DFT results

According to GGA-PBE, WMoO6 in Amm2 (+1.5% uniaxial strain along [010]) has an energy relative to the unstrained cell of 0.910 meV/atom and a uniaxial stress, positive in tension of 1.505 GPa. According to revPBE, an atomically thin sheet of carbon (C) (in-plane uniaxial ε = -2%, ⊥ shortest lattice translation) (remark: doubtful: the k-mesh, or the interpolation on it, may be too coarse) has an energy relative to the unstrained cell of 11.65 meV/atom and a uniaxial stress, positive in tension of -6.800 N/m. At the GGA-PBEsol level, YIn2N3 in C2/c (-4.5% biaxial strain in the (001) plane, other dimensions held) shows an energy relative to the unstrained cell of 78.33 meV/atom and a mean in-plane stress, positive in tension of -23.18 GPa. According to GGA-PBEsol, ordered PbHf0.5Ti0.5O3 in Pmm2 (under uniaxial strain of +1% in the [010] direction) has an energy relative to the unstrained cell of 0.799 meV/atom and a uniaxial stress, positive in tension of 2.087 GPa. At the GGA-PBEsol level, ordered Ga0.75Al0.25P in Pmm2 ([100], [010] shear strain component = +3.38%) shows an energy relative to the unstrained cell of 2.560 meV/atom and a shear stress of 1.204 GPa. According to GGA-PBEsol, ordered Ba0.25Sr0.75F2 in R-3m (-1% isotropic strain within the (0001) plane) has an energy relative to the unstrained cell of 1.524 meV/atom and a mean in-plane stress, positive in tension of -1.167 GPa. At the optB88-vdW level, double perovskite cesium sodium indium chloride (+1.6% isotropic strain within the (001) plane) shows an energy relative to the unstrained cell of 2.393 meV/atom and a mean in-plane stress, positive in tension of 0.773 GPa. According to MACE-MPA-0 (machine-learned potential), LaScTa2O8 in Cm (under uniaxial strain of +1% in the [100] direction) has an energy relative to the unstrained cell of 0.442 meV/atom and a uniaxial stress, positive in tension of 1.019 GPa. At the GGA-PBE level, HfWO5 in Pm (+2.25% [100] uniaxial strain, lateral dimensions fixed) shows an energy relative to the unstrained cell of 3.929 meV/atom and a uniaxial stress, positive in tension of 4.056 GPa. At the LDA level, ordered KTa0.5Nb0.5O3 in R3m (-2.25% isotropic strain within the (0001) plane) shows an energy relative to the unstrained cell of 14.35 meV/atom and a mean in-plane stress, positive in tension of -8.322 GPa. At the MACE-MPA-0 (machine-learned potential) level, LaYAl2O6 in R32 (+2.4% uniaxial strain along [0001], other dimensions held) shows an energy relative to the unstrained cell of 6.778 meV/atom and a uniaxial stress, positive in tension of 8.159 GPa. According to GGA-PBEsol, Hg2Zn5S6Te in R3m (-1% biaxial strain in the (0001) plane) has an energy relative to the unstrained cell of 2.077 meV/atom and a mean in-plane stress, positive in tension of -1.239 GPa. At the r2SCAN+D3(BJ)-ATM level, Pt3S2Se4 in P3m1 (+1% isotropic strain within the (0001) plane) (remark: doubtful: it relaxed to a cell whose proportions differ from the given one's by over 8%) shows an energy relative to the unstrained cell of 2.304 meV/atom and a mean in-plane stress, positive in tension of 1.770 GPa. At the r2SCAN+rVV10 level, 2H-SnS2 in P-3m1 (+3.6% shear strain between [1-100] and [0001]) shows an energy relative to the unstrained cell of 0.761 meV/atom and a shear stress of 0.291 GPa. At the PET-OMAD-S (machine-learned potential) level, ordered In0.5Al0.5As0.25Sb0.75 in Pmm2 (+1.6% isotropic strain within the (100) plane) shows an energy relative to the unstrained cell of 4.348 meV/atom and a mean in-plane stress, positive in tension of 1.443 GPa. At the PET-OMAD-S (machine-learned potential) level, ScIn3Al2N6 in P3m1 (+4.5% uniaxial strain along [0001]) shows an energy relative to the unstrained cell of 18.37 meV/atom and a uniaxial stress, positive in tension of 9.866 GPa. At the r²SCAN level, FeB-type titanium monosilicide (+1.2% isotropic strain within the (001) plane) shows an energy relative to the unstrained cell of 3.981 meV/atom and a mean in-plane stress, positive in tension of 3.810 GPa. According to PET-MAD-S 1.6 (machine-learned potential), Pt3Ni3Sn2 in P-4m2 (-2.4% [110] uniaxial strain, lateral dimensions fixed) has an energy relative to the unstrained cell of 8.357 meV/atom and a uniaxial stress, positive in tension of -8.009 GPa. At the Stillinger-Weber (force field) level, ordered Cd0.6Hg0.4Te in R3m (-2% isotropic strain within the (100) plane) shows an energy relative to the unstrained cell of 6.436 meV/atom and a mean in-plane stress, positive in tension of -1.547 GPa. At the SevenNet-l3i5+D3(BJ) (machine-learned potential) level, Ga2AlN3 in P3m1 (+0.75% isotropic strain within the (0001) plane) shows an energy relative to the unstrained cell of 1.643 meV/atom and a mean in-plane stress, positive in tension of 3.091 GPa. According to SevenNet-l3i5 (machine-learned potential), monoclinic GaAlO3 in C2/m (ε_biax = +1.5% in the (001) plane, all other strains zero) has an energy relative to the unstrained cell of 5.724 meV/atom and a mean in-plane stress, positive in tension of 5.708 GPa. At the PET-MAD-S 1.6 (machine-learned potential) level, Pb3CdSeTe3 in Amm2 (+2.4% shear strain between [010] and [100]) shows an energy relative to the unstrained cell of 0.657 meV/atom and a shear stress of 0.267 GPa. At the MACE-MPA-0 (machine-learned potential) level, ordered Zr0.5Ti0.5O2 in Cmmm (under uniaxial strain of +3% in the [001] direction) shows an energy relative to the unstrained cell of 9.320 meV/atom and a uniaxial stress, positive in tension of 8.271 GPa. According to MACE-MPA-0 (machine-learned potential), Fe8Co5Ni3 in P2/m (+0.8% isotropic strain within the (001) plane) (remark: doubtful: it relaxed to a cell whose proportions differ from the given one's by over 8%) has an energy relative to the unstrained cell of 1.122 meV/atom and a mean in-plane stress, positive in tension of 1.932 GPa. At the GGA-PBEsol level, ordered In0.8Ga0.2As0.6Sb0.4 in Cm (ε_biax = +1.6% in the (010) plane, all other strains zero) shows an energy relative to the unstrained cell of 5.451 meV/atom and a mean in-plane stress, positive in tension of 1.831 GPa. At the PET-MAD-S 1.6 (machine-learned potential) level, La2Ag4TlCd in P4/mmm (+5.4% shear strain between [001] and [110]) shows an energy relative to the unstrained cell of 2.808 meV/atom and a shear stress of 0.714 GPa. According to MACE-MPA-0 (machine-learned potential), Ni2Cu3 in C2/m (-2% biaxial strain in the (001) plane) has an energy relative to the unstrained cell of 6.620 meV/atom and a mean in-plane stress, positive in tension of -4.828 GPa. At the PET-OMAD-S (machine-learned potential) level, Nb8CN7 in C2/m (+1% [100] uniaxial strain, lateral dimensions fixed) shows an energy relative to the unstrained cell of 1.621 meV/atom and a uniaxial stress, positive in tension of 4.903 GPa. According to GGA-PBE, a sheet of GaSe (+3% uniaxial strain in its plane, at right angles to a shortest lattice vector, other dimensions held) has an energy relative to the unstrained cell of 5.839 meV/atom and a uniaxial stress, positive in tension of 1.928 N/m. According to PBE+D3(BJ), WSe3 in P4/mbm (-1.5% biaxial strain in the (001) plane) has an energy relative to the unstrained cell of 1.051 meV/atom and a mean in-plane stress, positive in tension of -0.310 GPa. According to r²SCAN, ordered Ba0.5Sr0.5TiO3 in Cm ([100], [010] shear strain component = +3%) has an energy relative to the unstrained cell of 1.375 meV/atom and a shear stress of 1.455 GPa. At the r²SCAN level, ordered W0.125Mo0.875N in P3m1 (ε_biax = +1% in the (0001) plane, all other strains zero) (remark: doubtful) shows an energy relative to the unstrained cell of 4.644 meV/atom.